Simulation summary

PBEsol gives GaNbO4 (No. 30) a formation energy of -2.37 eV/atom.
r2SCAN predicts that Co5Al4Ge (P4/mmm) (+1% uniaxial strain along [001]) has a density of states within about 0.2 eV of the Fermi level of 0.331 states/eV per atom, a spin polarisation near the Fermi level of 31.63 %, a largest spin moment on one atom of 0.760 μB, an energy relative to the unstrained cell of 0.855 meV/atom and a uniaxial stress, positive in tension of 2.228 GPa.